PBEsol gives orthorhombic NiCo$_2$TiSi$_2$ [Pmn2$_1$] a formation energy of -0.67 eV atom⁻¹.
HSE06 gives Tl5AgO2S [P4/mmm] (remark: doubtful: it includes the strain energy of another functional's geometry) a formation energy of -0.17 eV atom⁻¹.
WC gives monoclinic Al$_3$GaP$_2$Sb$_2$ [Cm] (remark: doubtful: it includes the strain energy of another functional's geometry) a formation energy of -0.28 eV atom⁻¹.
When La2W2O9 (P-1) is measured, the formation enthalpy is -3707 kJ/mol. r2SCAN+D3(BJ)-ATM predicts that La2W2O9 [P-1] has a formation energy of -3.05 eV atom⁻¹.